Computed values

crystal  symmetry  method  result  experimental value
LiFeF$_4$  Pnc2  r²SCAN+U  largest altermagnetic splitting 0.22 eV; mean altermagnetic splitting 0.033 eV; lead of the best altermagnetic order over the best other 0.4 meV per magnetic atom  -
K$_2$Cr$_2$HAsO$_{10}$  P3$_1$  r²SCAN+rVV10  density 2.90 g/cm³; energy above competing phases 14 meV/atom; cohesive energy 4.49 eV/atom  -
Sr$_2$MnSbO$_6$  C2/m  r²SCAN+U  density 5.93 g/cm³; energy above competing phases 6 meV/atom  -
RbLuHfO$_4$  P2/c  DFT-HSE06  energy of formation -3.2 eV per atom  -
Sr2HgWO6  P21/c  DFT-HSE06  theoretical band gap 3.2 eV  -
NaClO$_4$  F$\bar{4}$3m  DFT-r2SCAN  density 1.32 g/cm³; energy above competing phases 135 meV/atom; cohesive energy 2.87 eV/atom  NaClO4 (Cmcm): cohesive energy 2.818 eV per atom; NaClO4 (phase not stated): density 2.499 g/cm³ (orthorhombic)
Fe2CuLiS4  Fmm2  DFT-r2SCAN  energy of formation -0.7 eV per atom  -
Rb$_3$Mn$_2$Cl$_7$  I4/mmm  a test of r²SCAN+U+rVV10's magnetic order (no splitting calculated)  mean altermagnetic splitting in HSE06 0.000 eV  -